Calculated properties

Task: estimate the DFT (PBEsol) result for Mg2AlGa3O8 (R-3m).
Answer: theoretical E_gap 3.5 eV

Q: What does DFT (PBEsol) give for a neutral missing tin atom (V(Sn)) (14-fold site) in Co2NbSn (No. 51) (relative to the pure elements, supercell of 32 atoms)?
A: The defect formation energy is 2.7 eV.